First-principles data

Compound, Symmetry, Method, Remark, Result
CoMn2SiO4, "Cm, no. 8", r2SCAN+U and HSE06, signs depend on the cell's orientation, piezoelectric coefficient d31 -3.9 pC/N; piezoelectric coefficient d32 -4.7 pC/N; piezoelectric coefficient d33 12.5 pC/N; piezoelectric coefficient d35 -4.5 pC/N
AlSiP, P3m1, r2SCAN meta-GGA, signs depend on the cell's orientation, piezoelectric coefficient d15 0.1 pC/N; piezoelectric coefficient d22 -0.1 pC/N; piezoelectric coefficient d31 -0.1 pC/N; piezoelectric coefficient d33 0.3 pC/N
ZnGa2Te2Se2, "P1, no. 1", r2SCAN+rVV10 and r2SCAN, signs depend on the cell's orientation, piezoelectric coefficient d11 1.5 pC/N; piezoelectric coefficient d12 -0.5 pC/N; piezoelectric coefficient d13 -0.5 pC/N; piezoelectric coefficient d14 -1.2 pC/N; piezoelectric coefficient d15 1.1 pC/N; piezoelectric coefficient d16 -0.2 pC/N
wülfingite (Zn(OH)2), -, r2SCAN meta-GGA, signs depend on the cell's orientation, piezoelectric coefficient d14 0.4 pC/N; piezoelectric coefficient d25 0.2 pC/N; piezoelectric coefficient d36 6.5 pC/N
Zr7O11N2, "P1, no. 1", r2SCAN meta-GGA, signs depend on the cell's orientation, piezoelectric coefficient d21 -1.7 pC/N; piezoelectric coefficient d22 0.6 pC/N; piezoelectric coefficient d23 -0.2 pC/N; piezoelectric coefficient d24 1.9 pC/N; piezoelectric coefficient d25 -3.4 pC/N; piezoelectric coefficient d26 -5.9 pC/N
BeSiSb2, "I-42d, no. 122", r2SCAN+rVV10 and r2SCAN, signs depend on the cell's orientation, piezoelectric coefficient d14 -1.6 pC/N; piezoelectric coefficient d36 -1.5 pC/N
SrLaCoO4, I4mm, r2SCAN+U, signs depend on the cell's orientation, piezoelectric coefficient d15 2.0 pC/N; piezoelectric coefficient d31 2.0 pC/N; piezoelectric coefficient d33 -5.0 pC/N
GeTa2O6, "Cc, no. 9", r2SCAN meta-GGA, signs depend on the cell's orientation, piezoelectric coefficient d31 0.8 pC/N; piezoelectric coefficient d32 -0.1 pC/N; piezoelectric coefficient d33 3.3 pC/N; piezoelectric coefficient d35 6.6 pC/N